Relaxed structures from a DFT study of Zn on Hf's site near the interface of amorphous HfO2 on amorphous InGaZn4O7

They can include metastable forms and reference structures, such as a clean host or a free molecule. Learned potentials proposed many of the starting structures, and made any amorphous part.

A periodic cell (Ga11Hf39In11O157Zn45, charge -2), relaxed in HSE06:
263
Lattice="11 0 0 0 11 0 0 0 26.5684" pbc="T T T"
O 4.406 8.548 0.138
O 10.954 7.085 0.554
O 2.924 6.464 0.68
In 1.461 2.499 0.801
O 6.775 8.92 0.93
O 9.722 9.467 0.887
Zn 0.158 10.763 1.033
Zn 7.356 7.057 1.101
O 6.163 5.513 1.313
Zn 5.917 1.73 1.405
Zn 2.865 8.343 1.449
O 1.282 4.447 1.451
O 1.865 9.935 1.468
O 5.157 10.925 1.504
In 7.991 10.46 1.578
O 10.865 1.568 1.997
Zn 4.434 6.034 1.975
Zn 3.316 0.051 2.139
Zn 10.167 7.903 2.179
O 7.837 1.396 2.267
O 2.624 1.858 2.43
Zn 5.536 9.119 2.51
O 5.417 3.177 2.558
Ga 9.305 2.344 2.749
O 8.884 4.102 2.693
Zn 6.905 4.341 2.709
O 8.432 7.228 2.776
O 4.219 7.797 2.896
Zn 1.493 5.174 3.178
O 3.475 5.394 3.584
O 7.032 9.95 3.577
Zn 0.991 1.846 3.685
In 3.744 3.199 3.693
O 0.128 6.503 3.654
O 10.258 9.169 3.916
O 3.957 10.622 4.015
In 9.024 5.71 4.12
Zn 5.763 0.217 4.408
O 1.732 3.52 4.398
O 9.97 1.883 4.484
Zn 8.226 8.728 4.48
O 7.069 4.9 4.616
Ga 3.579 7.02 4.631
O 2.182 8.389 4.574
Zn 10.154 10.95 4.719
Ga 0.409 7.952 4.767
O 5.022 2.1 5.018
O 1.252 0.32 5.094
Ga 2.722 10.059 5.178
Zn 6.376 3.381 5.52
O 8.27 7.212 5.664
O 5.028 7.411 5.706
Zn 1.029 4.703 5.85
O 10.024 4.985 5.846
Zn 9.56 3.079 6.081
O 2.374 6.11 6.113
Zn 6.505 6.175 6.083
O 8.87 10.402 6.064
O 5.981 10.87 6.399
Ga 1.16 1.386 6.64
O 0.095 7.966 6.573
Zn 4.653 1.361 6.748
O 7.777 2.425 6.675
Zn 5.279 8.981 6.835
Ga 7.681 0.528 6.909
O 0.465 3.045 6.892
O 5.331 4.543 6.869
O 3.262 9.544 6.899
In 9.433 6.622 7.328
O 2.833 1.157 7.359
Zn 3.682 5.386 7.408
Zn 10.19 9.622 7.363
Zn 1.973 7.771 7.53
O 0.011 0.407 7.692
O 7.567 5.626 7.985
O 5.193 2.123 8.468
In 6.49 3.796 8.488
O 6.214 8.419 8.465
Ga 2.657 10.552 8.502
O 3.428 6.955 8.643
O 7.709 0.316 8.715
Zn 0.603 3.951 8.693
O 10.625 5.619 8.717
O 9.332 8.461 8.698
O 1.38 9.243 8.801
O 2.565 4.236 8.867
Zn 3.291 2.463 9.224
Ga 0.215 1 9.444
Zn 5.751 0.613 9.492
In 6.746 6.584 9.65
O 4.177 10.351 9.639
Zn 4.53 8.387 9.666
O 2.031 0.908 9.792
O 10.657 2.675 9.797
In 7.677 9.436 9.842
O 5.314 5.046 10.033
In 10.878 9.043 10.269
O 7.325 3.237 10.415
In 3.223 5.686 10.352
O 10.091 10.993 10.435
Zn 8.248 1.456 10.451
Ga 10.286 6.017 10.462
O 8.445 6.167 10.874
O 0.579 7.225 10.919
O 6.822 0.131 11.011
O 4.058 2.268 11.048
O 6.274 8.104 10.995
O 3.737 7.54 11.314
Zn 5.548 3.531 11.43
O 9.036 8.896 11.414
In 3.418 0.13 11.562
Zn 8.453 4.346 11.673
O 10.478 4.643 11.696
Zn 10.769 2.688 11.766
O 1.721 9.991 11.949
O 2.452 4.883 12.124
Zn 2.056 8.09 12.109
O 9.068 1.777 12.28
Zn 9.301 10.655 12.344
Zn 2.752 2.909 12.398
Zn 8.251 7.536 12.528
Ga 5.122 8.003 12.62
Zn 6.334 0.061 12.881
O 4.791 9.834 12.871
O 1.072 2.025 12.972
Zn 0.571 5.476 13.089
O 5.205 4.209 13.251
O 3.757 1.135 13.426
O 6.612 7.309 13.545
O 8.19 4.24 13.6
O 1.29 7.202 13.634
O 7.832 10.238 13.67
Zn 1.182 10.972 13.666
O 6.538 1.845 13.79
Zn 3.558 5.32 13.821
O 10.452 10.069 13.84
Ga 8.295 2.401 13.877
O 9.487 6.703 13.871
Zn 6.516 5.372 14.027
O 4.012 7.275 13.995
Zn 10.659 8.19 14.217
O 2.976 3.384 14.392
Zn 4.061 10.552 14.628
Hf 4.83 2.435 14.695
O 10.939 4.348 14.676
O 2.375 9.733 14.912
Hf 1.192 2.8 15.032
O 9.402 1.683 15.185
Hf 2.474 7.642 15.308
Hf 8.925 10.511 15.29
Hf 9.25 5.336 15.357
O 1.172 0.901 15.529
Zn 6.815 7.857 15.564
O 2.735 5.727 15.759
O 7.253 5.95 15.751
O 8.62 8.572 15.936
O 4.835 0.783 15.996
O 0.586 8.007 16.029
O 5.064 3.788 16.147
O 8.198 3.81 16.263
O 7.602 0.484 16.505
O 10.393 10.173 16.609
O 5.797 9.015 16.766
Hf 1.4 10.268 16.812
O 1.863 3.282 16.887
O 2.901 8.629 17.133
Hf 8.764 2.125 17.22
O 9.805 6.12 17.16
O 5.12 6.24 17.153
Hf 10.054 8.144 17.329
Hf 3.389 4.724 17.359
Hf 6.567 4.712 17.401
Hf 5.903 10.973 17.561
O 1.928 0.667 18.093
O 10.27 3.546 18.076
Hf 4.505 7.864 18.071
O 7.246 2.799 18.322
O 10.121 1.069 18.35
Hf 0.911 2.283 18.531
O 4.926 4.161 18.646
O 0.344 9.297 18.589
O 2.989 6.257 18.653
O 7.681 5.813 18.805
O 8.735 8.618 18.877
O 4.786 9.814 18.873
O 7.469 0.179 18.979
O 5.106 1.416 19.221
Hf 9.577 5.12 19.216
O 2.326 3.758 19.298
O 0.323 6.759 19.489
Hf 9.34 10.563 19.549
O 5.609 7.405 19.825
Hf 4.192 3.135 20.158
Hf 7.18 1.906 20.256
Hf 1.826 5.588 20.26
Hf 7.654 7.611 20.261
Hf 1.02 8.665 20.349
O 8.631 3.572 20.374
O 0.62 1.927 20.534
O 2.395 10.201 20.526
Hf 4.363 10.856 20.499
O 8.943 1.048 20.839
O 10.904 4.588 20.79
O 8.972 6.351 20.98
O 2.606 7.502 21.003
O 10.86 10.248 21.02
O 3.342 1.525 21.189
O 5.909 3.28 21.171
O 3.609 4.925 21.3
O 8.354 9.441 21.273
O 6.155 0.42 21.405
Hf 9.978 2.669 21.569
Hf 4.708 7.26 21.668
Hf 1.581 0.614 21.81
O 4.714 9.342 21.865
O 10.95 7.895 22.079
O 6.715 7.908 22.154
O 1.375 5.768 22.426
Hf 10.208 5.827 22.519
O 5.834 5.794 22.641
O 7.912 2.459 22.72
Hf 6.598 9.957 22.684
Hf 9.906 9.773 22.835
O 10.842 1.055 22.937
O 1.761 3.139 22.941
Hf 6.575 3.969 22.997
O 1.573 9.672 22.986
O 10.317 3.838 23.221
Hf 2.969 4.558 23.223
Hf 1.633 7.638 23.345
O 3.648 7.135 23.406
O 8.317 5.396 23.501
O 8.289 10.777 23.559
O 4.656 3.394 23.652
O 2.37 0.895 23.77
O 8.874 8.16 23.762
Hf 7.122 7.005 24.086
O 5.746 0.521 24.228
Hf 0.55 2.381 24.457
O 0.028 6.682 24.492
O 6.084 8.82 24.5
Hf 7.787 1.409 24.644
Hf 4.074 1.779 24.843
O 10.763 9.644 24.763
Zn 9.156 4.03 24.917
O 2.52 5.564 24.933
O 7.191 3.478 25
Hf 1.829 10.354 24.981
O 9.563 2.005 25.131
O 2.192 8.343 25.193
O 5.619 6.046 25.258
O 2.413 2.831 25.542
Hf 3.92 7.082 25.491
Hf 9.878 8.038 25.624
O 0.018 4.03 25.743
O 3.673 10.932 25.737
O 8.202 6.97 25.911
O 0.844 0.83 26.043
Hf 5.572 10.104 26.057
O 7.285 0.314 26.316
Zn 5.901 4.327 26.269
O 5.09 2.53 26.372
Hf 1.085 5.613 26.384

A periodic cell (Ga11Hf39In11O157Zn45), relaxed in HSE06:
263
Lattice="11 0 0 0 11 0 0 0 26.5684" pbc="T T T"
O 4.359 8.598 0.15
O 10.93 7.128 0.57
O 2.892 6.49 0.668
In 1.546 2.535 0.753
O 6.749 8.959 0.924
O 9.699 9.521 0.908
Zn 0.144 10.818 1.034
Zn 7.332 7.099 1.121
O 6.151 5.546 1.319
Zn 5.911 1.766 1.381
O 1.313 4.462 1.4
Zn 2.824 8.366 1.467
O 1.826 9.963 1.503
O 5.161 10.96 1.532
In 7.963 10.502 1.583
O 10.903 1.615 1.964
Zn 4.417 6.059 1.963
Zn 3.31 0.058 2.129
Zn 10.166 7.961 2.185
O 7.847 1.43 2.28
O 2.661 1.885 2.386
Zn 5.519 9.14 2.525
O 5.46 3.191 2.576
O 8.921 4.131 2.634
Ga 9.335 2.37 2.709
Zn 6.945 4.359 2.668
O 8.435 7.254 2.776
O 4.211 7.808 2.894
Zn 1.512 5.17 3.143
Zn 1.016 1.851 3.645
O 3.488 5.399 3.578
O 0.153 6.499 3.63
O 7.043 9.953 3.571
In 3.77 3.205 3.677
O 10.28 9.168 3.91
O 3.978 10.606 3.995
In 9.069 5.708 4.075
Zn 5.779 0.225 4.381
O 1.759 3.517 4.368
Zn 8.228 8.698 4.432
O 9.988 1.891 4.451
O 7.125 4.881 4.585
Ga 3.607 7.014 4.631
O 2.207 8.37 4.586
Ga 0.433 7.946 4.74
Zn 10.166 10.96 4.67
O 5.038 2.073 5.004
O 1.284 0.316 5.056
Ga 2.748 10.046 5.161
Zn 6.386 3.368 5.443
O 8.3 7.204 5.645
O 5.064 7.391 5.718
Zn 1.069 4.681 5.824
O 10.069 4.967 5.801
Zn 9.585 3.071 6.039
Zn 6.548 6.143 6.025
O 8.9 10.426 6.04
O 2.413 6.087 6.127
O 6.011 10.833 6.387
O 0.12 7.944 6.549
Ga 1.195 1.362 6.604
Zn 4.684 1.324 6.732
O 7.788 2.432 6.682
O 5.388 4.506 6.845
Zn 5.322 8.965 6.83
Ga 7.697 0.523 6.883
O 0.486 3.011 6.863
O 3.304 9.531 6.885
O 2.864 1.149 7.349
In 9.502 6.57 7.262
Zn 10.204 9.599 7.285
Zn 3.736 5.325 7.39
Zn 1.993 7.7 7.499
O 0.099 0.335 7.672
O 7.664 5.537 7.9
In 6.615 3.672 8.383
O 5.246 2.063 8.456
Ga 2.67 10.522 8.464
O 3.454 6.886 8.649
O 6.217 8.381 8.56
O 9.367 8.439 8.647
O 7.724 0.308 8.689
Zn 0.665 3.897 8.651
O 10.716 5.585 8.655
O 2.618 4.19 8.847
O 1.469 9.154 8.812
Zn 3.332 2.411 9.169
Ga 0.232 0.972 9.413
Zn 5.782 0.556 9.505
In 6.813 6.475 9.52
Zn 4.432 8.345 9.576
O 4.194 10.306 9.627
O 2.047 0.857 9.769
O 10.71 2.654 9.788
In 7.799 9.444 9.765
O 5.371 5.004 9.975
In 10.9 9.024 10.193
In 3.3 5.596 10.344
O 7.394 3.171 10.377
Ga 10.348 5.917 10.396
O 10.077 10.964 10.37
Zn 8.306 1.384 10.462
O 8.508 6.096 10.784
O 0.544 7.198 10.902
O 6.405 7.98 10.949
O 6.878 0.02 11.006
O 4.07 2.222 11.001
Zn 5.601 3.459 11.321
O 3.716 7.543 11.296
O 9.086 8.894 11.389
In 3.385 0.127 11.499
Zn 8.464 4.306 11.673
O 10.503 4.607 11.699
Zn 10.81 2.651 11.754
O 1.697 9.986 11.922
Zn 1.956 8.084 12.01
O 2.503 4.851 12.133
O 9.144 1.659 12.295
O 6.554 7.439 12.293
Zn 2.813 2.873 12.404
Zn 8.538 7.399 12.425
Zn 9.345 10.575 12.414
Ga 4.826 8.002 12.715
O 4.792 9.809 12.88
Zn 6.439 10.905 12.889
O 1.11 2.024 12.982
O 5.189 4.089 13.117
Zn 0.647 5.44 13.065
O 3.755 1.088 13.366
O 8.224 4.128 13.605
O 1.392 7.176 13.595
O 6.589 1.726 13.75
Zn 1.198 10.962 13.671
Zn 3.617 5.207 13.842
O 7.901 10.159 13.815
Ga 8.353 2.279 13.867
O 9.533 6.705 13.857
O 10.496 10.026 13.919
O 4.232 7.114 14.15
Zn 6.466 4.83 14.316
Zn 10.745 8.153 14.295
O 3.043 3.319 14.461
Hf 4.881 2.307 14.644
Zn 4.027 10.546 14.609
O 10.974 4.354 14.661
O 2.371 9.675 14.852
Hf 1.227 2.792 15.044
O 9.42 1.652 15.25
Hf 2.521 7.602 15.305
Hf 9.296 5.333 15.352
Hf 9.018 10.429 15.437
O 1.256 0.894 15.537
O 7.249 6.026 15.583
O 2.747 5.672 15.736
O 5.48 3.779 15.845
O 4.835 0.729 15.996
O 0.654 7.784 16.036
O 8.8 8.507 16.102
Zn 7.038 7.794 16.15
O 8.219 3.881 16.293
O 7.648 0.426 16.613
O 10.579 10.061 16.708
O 1.776 3.33 16.921
Hf 1.548 10.291 16.859
O 3.033 8.65 17.02
O 5.924 9.008 17.031
Hf 8.746 2.168 17.232
O 9.785 6.068 17.156
O 5.086 6.24 17.214
Hf 6.524 4.694 17.41
Hf 3.192 4.839 17.474
Hf 10.328 8.022 17.527
Hf 5.885 0.019 17.657
O 1.939 0.729 18.14
O 10.198 3.533 18.129
Hf 4.503 7.895 18.148
O 10.067 1.038 18.344
O 7.198 2.82 18.327
O 4.777 4.035 18.432
Hf 0.841 2.303 18.555
O 0.802 9.127 18.567
O 7.631 5.882 18.741
O 2.903 6.358 18.728
O 4.635 9.899 18.905
O 8.901 8.656 18.968
O 7.353 0.19 19.1
Hf 9.515 5.17 19.207
O 5.086 1.47 19.257
O 2.211 3.871 19.301
O 0.153 6.688 19.326
Hf 9.221 10.644 19.621
O 5.589 7.463 19.878
Hf 4.109 3.208 20.149
Hf 7.102 1.993 20.319
Hf 1.68 5.633 20.34
Hf 7.641 7.706 20.298
O 8.554 3.641 20.399
O 0.517 1.998 20.538
Hf 1.068 8.83 20.469
Hf 4.329 10.963 20.551
O 2.372 10.333 20.682
O 10.811 4.665 20.843
O 8.87 1.14 20.882
O 8.868 6.384 21
O 10.781 10.319 21.005
O 5.834 3.43 21.121
O 2.527 7.519 21.093
O 3.28 1.664 21.151
O 8.267 9.523 21.3
O 3.442 4.855 21.367
O 6.086 0.542 21.494
Hf 9.897 2.765 21.591
Hf 4.674 7.351 21.736
Hf 1.521 0.792 21.884
O 4.72 9.417 21.858
O 10.908 7.874 22.056
O 6.694 7.952 22.195
O 1.295 5.74 22.482
Hf 10.089 5.91 22.574
O 7.795 2.533 22.717
O 5.724 5.868 22.681
Hf 6.585 10.011 22.701
O 1.546 2.973 22.845
Hf 9.921 9.828 22.898
O 10.761 1.061 23.013
Hf 6.462 4.045 23.01
O 1.35 9.676 23.003
O 10.194 3.899 23.27
Hf 2.764 4.396 23.27
Hf 1.589 7.619 23.38
O 8.216 5.458 23.525
O 3.639 7.404 23.461
O 4.557 3.4 23.619
O 8.265 10.842 23.584
O 2.515 0.794 23.71
O 8.866 8.204 23.776
Hf 7.071 7.079 24.136
O 5.694 0.585 24.271
Hf 0.35 2.451 24.518
O 10.963 6.734 24.515
O 6.085 8.91 24.521
Hf 7.7 1.462 24.648
Hf 4.052 1.777 24.848
O 2.445 5.675 24.844
O 10.685 9.751 24.851
O 7.083 3.529 25.007
Zn 9.028 4.136 24.978
Hf 1.783 10.386 24.973
O 9.447 2.085 25.219
O 2.092 8.395 25.236
O 5.573 6.112 25.288
O 2.32 2.963 25.35
Hf 3.878 7.145 25.497
O 10.913 4.128 25.75
Hf 9.842 8.103 25.665
O 3.611 10.994 25.825
O 8.174 7.017 25.93
O 0.841 0.922 26.021
Hf 5.526 10.153 26.098
O 7.218 0.402 26.346
Zn 5.821 4.375 26.295
O 4.957 2.607 26.413
Hf 1.046 5.673 26.369

A periodic cell (Ga11Hf39In11O157Zn45, charge -1, net moment 1 μB), relaxed in HSE06:
263
Lattice="11 0 0 0 11 0 0 0 26.5684" pbc="T T T"
O 4.371 8.586 0.127
O 2.908 6.477 0.649
O 10.937 7.118 0.56
In 1.524 2.526 0.774
O 6.749 8.949 0.929
O 9.703 9.506 0.906
Zn 0.143 10.805 1.036
Zn 7.337 7.09 1.116
O 6.154 5.539 1.323
Zn 5.909 1.76 1.392
O 1.299 4.464 1.409
Zn 2.838 8.362 1.441
O 1.837 9.957 1.485
O 5.159 10.952 1.523
In 7.966 10.49 1.584
O 10.89 1.606 1.978
Zn 4.417 6.056 1.961
Zn 3.311 0.056 2.132
Zn 10.162 7.941 2.186
O 7.84 1.421 2.277
O 2.649 1.877 2.405
Zn 5.52 9.137 2.525
O 5.444 3.187 2.581
Ga 9.321 2.362 2.73
O 8.902 4.122 2.669
Zn 6.926 4.358 2.693
O 8.43 7.246 2.78
O 4.202 7.81 2.888
Zn 1.498 5.173 3.151
O 3.479 5.401 3.574
O 0.139 6.501 3.642
O 7.035 9.954 3.579
Zn 1.003 1.849 3.662
In 3.759 3.207 3.691
O 10.269 9.169 3.918
O 3.971 10.609 4.001
In 9.041 5.715 4.103
Zn 5.771 0.225 4.399
O 1.743 3.522 4.374
O 9.978 1.883 4.468
Zn 8.228 8.72 4.468
O 7.095 4.89 4.609
Ga 3.589 7.018 4.631
O 2.193 8.381 4.59
Zn 10.163 10.953 4.709
Ga 0.419 7.948 4.756
O 5.028 2.08 5.018
O 1.275 0.32 5.072
Ga 2.74 10.053 5.172
Zn 6.384 3.367 5.485
O 8.278 7.21 5.663
O 5.045 7.402 5.716
Zn 1.036 4.694 5.828
O 10.036 4.975 5.825
Zn 9.569 3.071 6.06
O 2.389 6.092 6.108
Zn 6.523 6.153 6.065
O 8.892 10.402 6.067
O 6.003 10.842 6.399
Ga 1.181 1.377 6.619
O 0.102 7.947 6.563
O 7.782 2.422 6.687
Zn 4.676 1.337 6.751
Zn 5.303 8.973 6.837
Ga 7.695 0.518 6.905
O 0.476 3.029 6.868
O 5.355 4.511 6.86
O 3.298 9.547 6.894
In 9.457 6.596 7.306
O 2.85 1.159 7.358
Zn 3.697 5.337 7.383
Zn 10.212 9.604 7.354
Zn 1.955 7.718 7.516
O 0.051 0.379 7.674
O 7.597 5.592 7.956
In 6.549 3.731 8.444
O 5.23 2.077 8.474
Ga 2.665 10.542 8.481
O 3.421 6.905 8.624
O 6.203 8.394 8.559
O 7.717 0.297 8.711
Zn 0.638 3.911 8.665
O 10.695 5.599 8.662
O 9.365 8.443 8.698
O 2.598 4.195 8.847
O 1.417 9.208 8.788
Zn 3.317 2.421 9.2
Ga 0.22 0.985 9.422
Zn 5.78 0.566 9.516
In 6.784 6.523 9.629
Zn 4.439 8.354 9.574
O 4.185 10.322 9.634
O 2.035 0.875 9.785
O 10.675 2.661 9.786
In 7.789 9.44 9.827
O 5.349 5.011 10.021
In 3.26 5.626 10.334
In 10.953 9.061 10.293
O 7.363 3.19 10.401
Ga 10.358 5.97 10.408
O 10.079 10.983 10.403
Zn 8.29 1.407 10.47
O 8.52 6.126 10.796
O 0.614 7.2 10.885
O 6.869 0.061 11.031
O 4.069 2.223 11.027
O 6.378 8.05 11.022
O 3.761 7.531 11.263
Zn 5.576 3.467 11.391
O 9.109 8.902 11.435
In 3.413 0.103 11.544
Zn 8.496 4.316 11.634
O 10.522 4.613 11.671
Zn 10.789 2.65 11.757
O 1.7 9.946 11.896
O 2.49 4.851 12.111
Zn 2.055 8.046 12.065
O 9.109 1.696 12.309
Zn 2.773 2.871 12.387
Zn 9.318 10.613 12.433
Zn 8.42 7.45 12.455
Ga 5.062 7.967 12.595
O 4.821 9.789 12.862
Zn 6.404 10.979 12.919
O 1.092 1.969 12.957
O 6.628 7.038 13.021
Zn 0.596 5.454 13.076
O 5.202 4.101 13.225
O 3.788 1.099 13.402
O 8.218 4.176 13.556
O 1.345 7.172 13.609
Zn 1.193 10.932 13.657
O 6.567 1.78 13.821
Zn 3.579 5.248 13.821
O 9.545 6.669 13.837
O 7.873 10.185 13.801
Ga 8.322 2.336 13.89
Zn 6.526 5.278 13.932
O 10.483 10.024 13.924
O 4.119 7.19 13.998
Zn 10.707 8.14 14.288
O 2.973 3.329 14.386
O 10.941 4.31 14.644
Zn 4.075 10.535 14.611
Hf 4.843 2.397 14.685
O 2.386 9.703 14.83
Hf 1.186 2.754 15.019
O 9.425 1.654 15.228
Hf 9.257 5.297 15.306
Hf 2.546 7.622 15.269
Hf 8.998 10.416 15.424
O 1.196 0.865 15.534
O 7.218 5.962 15.601
O 2.757 5.696 15.721
O 4.846 0.743 15.998
O 0.671 7.907 16.032
O 5.032 3.792 16.127
Zn 6.998 7.767 16.106
O 8.777 8.48 16.057
O 8.141 3.814 16.221
O 7.653 0.423 16.6
O 10.502 10.077 16.767
Hf 1.5 10.247 16.823
O 1.836 3.274 16.874
O 3.038 8.659 17.002
O 5.914 9.017 16.991
O 9.78 6.05 17.095
Hf 8.752 2.149 17.211
O 5.16 6.303 17.158
Hf 3.339 4.712 17.341
Hf 6.529 4.706 17.375
Hf 10.306 7.999 17.497
Hf 5.883 10.994 17.624
O 1.918 0.681 18.116
O 10.229 3.53 18.056
Hf 4.478 7.865 18.14
O 7.216 2.811 18.309
O 10.071 1.06 18.366
Hf 0.873 2.282 18.528
O 4.893 4.202 18.616
O 2.957 6.287 18.631
O 0.782 9.096 18.563
O 7.659 5.863 18.721
O 8.896 8.637 18.948
O 4.652 9.883 18.9
O 7.366 0.179 19.079
O 5.089 1.481 19.248
Hf 9.543 5.137 19.17
O 2.271 3.813 19.262
O 0.162 6.638 19.266
Hf 9.233 10.629 19.594
O 5.609 7.449 19.86
Hf 4.147 3.216 20.161
Hf 1.742 5.627 20.226
Hf 7.124 1.984 20.285
Hf 7.657 7.673 20.271
O 8.585 3.612 20.37
O 0.554 1.988 20.526
Hf 1.095 8.835 20.453
Hf 4.356 10.956 20.538
O 2.393 10.333 20.665
O 10.847 4.637 20.803
O 8.878 1.116 20.877
O 8.898 6.36 20.974
O 2.575 7.514 20.985
O 10.797 10.317 20.991
O 3.317 1.643 21.184
O 5.869 3.381 21.165
O 3.48 4.884 21.334
O 8.292 9.502 21.289
O 6.118 0.518 21.474
Hf 9.921 2.737 21.574
Hf 4.693 7.333 21.707
Hf 1.553 0.786 21.872
O 4.734 9.401 21.852
O 10.923 7.88 22.039
O 6.713 7.934 22.173
O 1.324 5.765 22.425
Hf 10.136 5.877 22.518
O 7.845 2.533 22.737
O 5.748 5.853 22.673
Hf 6.608 9.992 22.68
O 1.601 3.003 22.859
Hf 9.929 9.825 22.873
O 10.785 1.069 22.992
Hf 6.49 4.031 23.017
O 1.391 9.674 22.992
O 10.236 3.889 23.243
Hf 2.801 4.444 23.224
O 3.629 7.356 23.425
Hf 1.584 7.62 23.376
O 8.249 5.45 23.508
O 4.569 3.415 23.635
O 8.28 10.836 23.569
O 2.479 0.824 23.738
O 8.867 8.214 23.773
Hf 7.093 7.066 24.115
O 5.706 0.59 24.27
Hf 0.396 2.439 24.509
O 10.975 6.726 24.497
O 6.089 8.895 24.504
Hf 7.726 1.453 24.643
O 2.449 5.66 24.836
O 10.703 9.733 24.83
Hf 4.056 1.79 24.853
Zn 9.058 4.121 24.943
O 7.109 3.521 25.015
Hf 1.793 10.381 24.979
O 9.479 2.075 25.2
O 2.11 8.383 25.226
O 5.588 6.102 25.276
O 2.331 2.936 25.412
Hf 3.89 7.132 25.474
Hf 9.851 8.092 25.649
O 10.931 4.118 25.736
O 3.627 10.983 25.808
O 8.181 7.012 25.923
O 0.836 0.899 26.032
Hf 5.539 10.148 26.08
O 7.242 0.375 26.336
Zn 5.842 4.37 26.292
O 4.983 2.598 26.414
Hf 1.056 5.66 26.364
